r2SCAN, against HSE06's band edges predicts that an interstitial F atom in beta-silicon triboride has a defect's donor level, below the conduction-band bottom of 0.82 eV, a defect's acceptor level, above the valence-band top of 1.36 eV and a defect's deepest level, from the nearer band edge of 0.82 eV. r2SCAN, against HSE06's band edges gives a native Mg interstitial in Mg₉Si₅ (space group P6₃/m) a defect's donor level, below the conduction-band bottom of 0.01 eV and a defect's deepest level, from the nearer band edge of 0.07 eV. a hydrogen-like model (on r2SCAN's band mass) predicts that an interstitial As atom in zinc blende indium antimonide (space group F4̄3m) (remark: a hydrogen-like estimate) has a defect's donor level, below the conduction-band bottom of 0.00 eV and a defect's deepest level, from the nearer band edge of 0.00 eV. a hydrogen-like model (on r2SCAN+rVV10's band mass) gives an interstitial Al atom in stannite Cu₂CdGeTe₄ (remark: a hydrogen-like estimate) a defect's donor level, below the conduction-band bottom of 0.02 eV.